Computed values

| compound | symmetry | case | method | remark | result |
|---|---|---|---|---|---|
| AgMg2InSe4 | Cm, No. 8 | Zn-for-In substitution | r2SCAN+rVV10 with HSE06 band edges | further charges may be stable | transition level above valence band (0/-1) 0.42 eV; transition level below conduction band (0/-1) 0.74 eV |
| Nb2Pd3Se8 | Pbam | As on Se's site, site 4g at 0.03 0.84 0 | r2SCAN with HSE06 band edges | - | transition level above valence band (0/-1) 0.43 eV; transition level below conduction band (0/-1) 0.58 eV |
| Ca3InP3 | Pnma, No. 62 | In-on-Ca antisite defect, Wyckoff 4c, x = 0.27, y = 0.25, z = 0.29 | HSE06 | further charges may be stable | transition level above valence band (+1/0) 1.25 eV; transition level below conduction band (+1/0) 0.43 eV; transition level above valence band (0/-1) 1.40 eV; transition level below conduction band (0/-1) 0.28 eV |
| Zr(PO4)F | C2/c | Ta on Zr's site | r2SCAN with HSE06 band edges | - | transition level above valence band (+1/0) 4.57 eV; transition level below conduction band (+1/0) 1.57 eV; transition level above valence band (0/-1) 5.69 eV; transition level below conduction band (0/-1) 0.45 eV |
| Ba2MgBi2 | Cmc2_1, No. 36 | O-for-Bi substitution, Wyckoff site 4a, x = 0, y = 0.17, z = 0.73 | HSE06 | - | transition level above valence band (+1/0) 0.51 eV; transition level below conduction band (+1/0) 0.44 eV; transition level above valence band (0/-1) 0.94 eV; transition level below conduction band (0/-1) 0.02 eV |
| AuGeAs | C2, No. 5 | S-for-As substitution | DD-RSH-CAM | - | transition level above valence band (+1/0) 0.26 eV; transition level below conduction band (+1/0) 0.00 eV |
| Hf3SnO8 | P2, No. 3 | Fe-for-Hf substitution, Wyckoff 1c, x = 0.5, y = 0.5, z = 0 | HSE06 | further charges may be stable | transition level above valence band (+2/+1) 0.26 eV; transition level below conduction band (+2/+1) 5.25 eV; transition level above valence band (+1/0) 0.83 eV; transition level below conduction band (+1/0) 4.68 eV; transition level above valence band (0/-1) 0.92 eV; transition level below conduction band (0/-1) 4.59 eV |
| BaGaSnH | P3m1, No. 156 | K-for-Ba substitution | r2SCAN with HSE06 band edges | - | transition level above valence band (0/-1) 0.01 eV; transition level below conduction band (0/-1) 0.81 eV |
| HfSiO4 | I4_1/amd, No. 141 | pair made of a F-for-O substitution and a Hf-site vacancy | r2SCAN | the host may rearrange around F_O–v_Hf(+2); a lower state of F_O–v_Hf(+2) may be missing; the host may rearrange around F_O–v_Hf(+1) | transition level above valence band (+2/+1) 0.15 eV |
| sinoite (Si2N2O) | - | pair made of an O-on-N antisite defect and a Si-site vacancy | r2SCAN | O_N–v_Si can rearrange into a lower defect | transition level above valence band (+1/0) 0.57 eV; transition level above valence band (0/-1) 1.35 eV; transition level above valence band (-1/-2) 2.10 eV |
| orthorhombic GeS | - | N-for-S substitution | HSE06 | - | transition level above valence band (0/-1) 0.27 eV; transition level below conduction band (0/-1) 1.42 eV |
| Mg2SiSe4 | Pnma, No. 62 | P-for-Si substitution | DD-RSH-CAM | - | transition level above valence band (+1/-1) 2.16 eV; transition level below conduction band (+1/-1) 1.41 eV; transition level above valence band (-1/-3) 3.12 eV; transition level below conduction band (-1/-3) 0.45 eV |